Calculated properties

We ran GGA-PBEsol on rhombohedral B₃Ga₅P₈ [R3m] and found that its bulk modulus B is 103 GPa.